A surface Hf atom (bonded to 6 O, and to C of the adsorbate; 1.4 Å below the adsorbate-free surface's top heavy atom) beside intact adsorbed AlMe3 on OH-terminated amorphous HfO2 (6.7 OH nm⁻²) (coverage 0.84 per nm²) was studied in PBEsol ΔSCF on r²SCAN+rVV10 geometries (remark: its lab check passed, but had no case like this; one small patch, and a learned potential made the glass; its calibration, in a metal, may not carry over; a bond of the surface opens; less sure for a transition metal in a compound), where its core-level Hf 4f7/2 binding energy (from the vacuum level of the adsorbate-free surface, calibrated to one measured line) equals 20.95 eV.